Within DFT (PBEsol), a chlorine atom occupying a bromine lattice site (Cl_Br) (site 3 of 5) in Li4CuBr5 [R3m] (1 out of 15) is found to have a substitution energy E_sub of -0.17 eV. A zinc atom occupying a gallium lattice site (Zn_Ga) (site 1 of 4) in In3Ga5P8 [Fmm2] (1 out of 10) was studied in BEEF-vdW, where its substitution energy E_sub equals 0.86 eV. A silver atom occupying a zinc lattice site (Ag_Zn) in Mg2CdZnO4 [P-4m2] (1 out of 8) was studied in HSE06 hybrid DFT (remark: doubtful: it includes the strain energy of another functional's geometry), where its substitution energy E_sub equals 4.39 eV. Within r2SCAN meta-GGA, an aluminum atom occupying a nickel lattice site (Al_Ni) in Pd6NiCu [P4/mmm] (1 out of 4) is found to have a substitution energy E_sub of -2.58 eV. A niobium atom occupying a tantalum lattice site (Nb_Ta) in Ti2TaSi6 [C222] (1 out of 4) was studied in N12, where its substitution energy E_sub equals -0.22 eV. Within DFT (PBEsol), a boron atom occupying a nitrogen lattice site (B_N) (next to 6 Nb) in Nb3MoN4 [P-6m2] (1 out of 16) is found to have a substitution energy E_sub of 1.71 eV. Within r2SCAN meta-GGA, an indium atom occupying a cadmium lattice site (In_Cd) (site 3 of 3) in MgCd7Te8 [I-42m] (1 out of 14) is found to have a substitution energy E_sub of 1.01 eV. Within PET-MAD-S 1.6 (machine-learned potential), Se substituting for S (next to 2 Mo and 1 Zr) in Zr2WMoS8 [Pmm2] (1 in 16) (remark: doubtful: it includes the strain energy of another functional's geometry) is found to have a substitution energy E_sub of 0.27 eV. Within MS-PBEl, a zirconium atom occupying a titanium lattice site (Zr_Ti) (site 2 of 2) in HfTi4NbN6 [P4/mmm] (1 out of 16) (remark: doubtful: it includes the strain energy of another functional's geometry) is found to have a substitution energy E_sub of 0.15 eV. Within r2SCAN+SOC, a nitrogen atom occupying a carbon lattice site (N_C) (site 5 of 6) in TiMo3Si2C6 [P3m1] (1 out of 24) (remark: doubtful: the cells may differ in a second way, such as a distortion that only some of them made, so their differences needn't come from the stated change) is found to have a substitution energy E_sub of -1.37 eV. A lead atom occupying a tin lattice site (Pb_Sn) in Ga2SnBi2 [I4/mmm] (1 out of 5) was studied in HSE06 hybrid DFT, where its substitution energy E_sub equals -0.12 eV. A lutetium atom occupying a platinum lattice site (Lu_Pt) in platinum pernitride [Pa-3] (1 out of 8) was studied in BEEF-vdW (remark: doubtful: it includes the strain energy of another functional's geometry), where its substitution energy E_sub equals -2.41 eV. Al substituting for Ge in Mg4Ir2GeSi [P-6m2] (1 in 4) was studied in HSE06 hybrid DFT, where its substitution energy E_sub equals -0.06 eV. An yttrium atom occupying a tin lattice site (Y_Sn) in D019 Ni3Sn (1 out of 6) was studied in HSE06 hybrid DFT, where its substitution energy E_sub equals -0.13 eV. A tantalum atom occupying a tellurium lattice site (Ta_Te) in tellurium trioxide [P6_322] (1 out of 12) was studied in DFT (PBEsol), where its substitution energy E_sub equals -5.73 eV. An iodine atom occupying a selenium lattice site (I_Se) (site 2 of 2) in Y8GaSe4S3 [R-3m] (1 out of 8) was studied in HSE06 hybrid DFT, where its substitution energy E_sub equals 2.41 eV. Hg substituting for Ga (12-fold site) in Ca3Zn2Ga9 [C2/m] (1 in 18) was studied in DFT (PBEsol), where its substitution energy E_sub equals -0.02 eV. As substituting for S (site 4 of 4) in Pb2SnS2Se [Pm] (1 in 8) was studied in MACE-MPA-0 (machine-learned potential), where its substitution energy E_sub equals 1.22 eV. Within HSE06 hybrid DFT, In substituting for Sn in TlSnCl3 [R-3] (1 in 6) (remark: doubtful: it includes the strain energy of another functional's geometry) is found to have a substitution energy E_sub of 0.68 eV. Within PET-OMat-S (machine-learned potential), a cadmium atom occupying a gold lattice site (Cd_Au) in Ca2Pd3AuSi4 [P-4m2] (1 out of 4) is found to have a substitution energy E_sub of 0.94 eV. Within DFT (PBEsol), a carbon atom occupying a boron lattice site (C_B) in LuFe4B [P6/mmm] (1 out of 6) is found to have a substitution energy E_sub of 0.60 eV. Within TM, a gallium atom occupying a silicon lattice site (Ga_Si) in Fe5Al2Si [Fmmm] (1 out of 4) (remark: doubtful: it includes the strain energy of another functional's geometry) is found to have a substitution energy E_sub of 1.47 eV. Within HSE06 hybrid DFT, a germanium atom occupying an aluminum lattice site (Ge_Al) in LaAg6Al2 [P4/mmm] (1 out of 8) is found to have a substitution energy E_sub of -0.38 eV. Within HSE06 hybrid DFT, a zinc atom occupying a gallium lattice site (Zn_Ga) in Sc2AgGa [P4/mmm] (1 out of 8) is found to have a substitution energy E_sub of 0.53 eV.